RhSn₂ (Cmce, No. 64) / HSE12 / electronic density of states near the Fermi level (within about 0.4 eV): 0.265 states/eV per atom
wurtzite-derived beta-copper gallium oxide, -2.4% (010) biaxial strain / HSE / longest Cu–X distance (X = first-shell neighbor): 2.278 Å / lattice strain Δd/d_0 of the (010) planes: 2.769 %